DFT results

Calculations on the Mg3PtAl3Ge2(10-10) surface in P-62m, hexagonal (d_slab = 11.7 Å) with HSE yield an electronic density of states near the Fermi level (within about 0.2 eV) of 0.158 states/eV per atom.
With HSE, we obtain for the (11-20) surface of Ge5SSe3Te in R3m (4.0 Å film) a theoretical smallest direct gap of 1.553 eV.
With r²SCAN, we obtain for an Au dopant on a Ni site (AuNi) (next to 11 Ni and 1 Ta) in TaNi8 in I4/mmm, tetragonal (sublattice concentration 1/24) an electronic density of states near the Fermi level (within about 0.4 eV) of 0.918 states/eV per atom, a DOS spin polarization near E_F of -49.36 %, a M_tot per cell of 6.505 μ_B and a maximum site-projected spin moment of 0.459 μ_B.
Calculations on Cr substituting for Sn in a sheet of WSnS4 (1 in 6) with GGA-PBEsol yield a work function φ of 5.82 eV.
Calculations on Br substituting for Te (site 1 of 2) in Sc4AsTe3 in I4/mmm (1 in 12) with GGA-PBEsol yield an energy of substitution of 0.29 eV.
Calculations on the (010) surface of La2PtPd2 in Immm (13.3 Å film) with HSEsol yield a work function φ of 3.38 eV.
Calculations on CaBiBS4 in P-1 with r²SCAN yield a theoretical maximum bandgap in the neighbourhood of the Fermi energy of 2.107 eV and a theoretical ε(lowest unoccupied) − ε(highest occupied) of 2.107 eV.
With r²SCAN, we obtain for the (10-10) surface of Y3CuAl5 in P-62m (18.1 Å film) a work function φ of 3.31 eV.
With GGA-PBEsol, we obtain for a neutral Ca vacancy defect (VCa) in CaAuBi in Cmc21, orthorhombic (24-site supercell) (remark: doubtful: the average over energy may be far from the value at the Fermi level itself, and can even change the other way) an electronic density of states near the Fermi level (within about 0.4 eV) of 0.239 states/eV per atom.
With GGA-PBEsol, we obtain for a Bi dopant on a Se site (BiSe) (site 3 of 3) in Pb4SnS2Se3 in R3m, rhombohedral (sublattice concentration 1/12) a theoretical ε(lowest unoccupied) − ε(highest occupied) of 0.000 eV.
With r²SCAN, we obtain for the Ga2SiS(110) surface in I-42d, tetragonal (d_slab = 11.7 Å) a surface energy γ of 0.76 J m-2.
With GGA-PBEsol, we obtain for BaSrAgSbO6 in I-4, tetragonal (remark: doubtful: the cell and its end members may not have kept one structure) a mixing energy relative to Ba2AgSbO6 and Sr2AgSbO6 in the I4/m structure of 3.450 meV atom⁻¹.
With r²SCAN, we obtain for the (001) surface of GdCrO3 in Pnma (10.5 Å film) (remark: not the ground state) a maximum site-projected spin moment of 6.936 μ_B.
With GGA-PBEsol, we obtain for RaI2Br2 in P1, triclinic a conduction-band effective mass of 0.51 mₑ.
With HSE12s, we obtain for Cd3Zn5S5Se3 in P1 a theoretical maximum bandgap in the neighbourhood of the Fermi energy of 2.364 eV and a theoretical ε(lowest unoccupied) − ε(highest occupied) of 2.364 eV.
Calculations on the Ni3In2(10-10) surface in P63/mmc, hexagonal (d_slab = 9.0 Å) with HSE yield an electronic density of states near the Fermi level (within about 0.2 eV) of 0.394 states/eV per atom.
With HSE03, we obtain for the Sc6Rh5Ge(001) surface in Immm, orthorhombic (d_slab = 6.8 Å) a work function φ of 3.91 eV.
With r²SCAN, we obtain for a neutral Mo antisite on the Ag site (MoAg) in Mo5RuAgAl in Pmm2, orthorhombic (32-site supercell) an average displacement of first-nearest-neighbor atoms away from the defect site of -0.018 Å and a maximum host-atom displacement Δr_max of 0.052 Å.
Calculations on the Li2SrSe2(11-20) surface in P-3m1, trigonal (d_slab = 10.7 Å) with HSE12s yield a conduction band minimum below the vacuum level of 1.88 eV.
Calculations on a sheet of WVS4 in Pmma (1 layer) with r2SCAN+D3(BJ) yield an electronic density of states near the Fermi level (within about 0.2 eV) of 0.439 states/eV per atom.
With GGA-PBEsol, we obtain for VNiPtSi3 in I212121, orthorhombic a V/N of 14.6 A^3/atom.
Calculations on IrIn5 in I4/mcm with HSE yield an electronic density of states near the Fermi level (within about 0.4 eV) of 0.305 states/eV per atom.
With PET-OMAD-S (machine-learned potential), we obtain for a neutral La vacancy defect (VLa) in La2ZnGe in Fm-3m, cubic (32-atom cell, chemical potentials of the pure elements) a formation energy of 1.52 eV.
With GGA-PBEsol, we obtain for Na substituting for Sr (site 2 of 2) in Sr2CuSi in R3m (1 in 26) an energy of substitution of 0.87 eV.
With GGA-PBEsol, we obtain for the Al2NP(010) surface in Cm, monoclinic (d_slab = 8.7 Å) a theoretical smallest direct gap of 1.249 eV.
Calculations on a neutral Sn vacancy (site 1 of 6) in Sn3SiGe4 in Cm (48-atom cell, from the pure elements) with BEEF-vdW (remark: doubtful: it includes the strain energy of another functional's geometry) yield a formation energy of 0.87 eV.
Calculations on the (111) surface of PaO2 in Fm-3m (12.5 Å film) with HSE yield an electronic density of states near the Fermi level (within about 0.2 eV) of 0.565 states/eV per atom.
Calculations on the AgZnPO4(100) surface in I-4, tetragonal (d_slab = 7.7 Å) with GGA-PBEsol yield a conduction band minimum below the vacuum level of 4.81 eV.
Calculations on a Fe dopant on a Mg site (FeMg) in MgC2 in P42/mnm, tetragonal (sublattice concentration 1/16) with r²SCAN yield an energy of substitution of 2.56 eV.
With GGA-PBEsol, we obtain for a vanadium dopant on a Te site (site 2 of 2) in weberite-type Ag2Te2O7 (sublattice concentration 1/8) an electronic density of states near the Fermi level (within about 0.4 eV) of 0.348 states/eV per atom.
With r²SCAN, we obtain for Al substituting for Zn in Y2Ni3ZnGe4 in P-4m2 (1 in 4) an electronic density of states near the Fermi level (within about 0.4 eV) of 0.371 states/eV per atom.
With MACE-MPA-0 (machine-learned potential), we obtain for a neutral Li vacancy defect (VLi) in LiLuS2 in R-3m, rhombohedral (28-atom cell, chemical potentials of the pure elements) a formation energy of 2.48 eV.